First-principles data

| compound | functional | remark | activation barrier from the adsorbed reactant [eV] |
|---|---|---|---|
| Ru(CH2CHCHCH2)(CO)* fragmentation step giving Ru(CO)* + CH2CHCHCH2* on an Ru(0001) slab | optB88-vdW//rev-vdW-DF2 | the same calculation in rev-vdW-DF2 missed its lab check | 0.62 |